First-principles data

r2SCAN meta-GGA run on Al2MnSi(10-10) surface (P63/mmc), a half-occupied layer of Si termination above MnAl2 finished: workfunction = 4.5 eV
r2SCAN meta-GGA run on Pt2SbY5(110) surface (I4/mcm), Y2Sb2 termination above 2 Y finished: workfunction = 3.1 eV
r2SCAN meta-GGA run on CoEu2O14S2Te2(010) surface (P-1), 2 O termination above O finished: workfunction = 5.3 eV
r2SCAN meta-GGA run on BCMn2Sc(112) surface (Cmcm), Mn termination above B finished: workfunction = 3.9 eV
r2SCAN meta-GGA run on Ba2NaO6Os(100) surface (Fm-3m), O termination above 2 Ba finished: workfunction = 3.4 eV
r2SCAN meta-GGA run on NbP2 (niobium diphosphide) (C2/m), (001) face, a half-occupied layer of P termination above P finished: workfunction = 4.9 eV
r2SCAN meta-GGA run on MgMnPd6(101) surface (I4mm), Pd termination above Pd and Mn finished: workfunction = 4.6 eV
r2SCAN+rVV10 run on As2InSe6(001) surface (C2/c), AsSe termination above Se finished: workfunction = 5.6 eV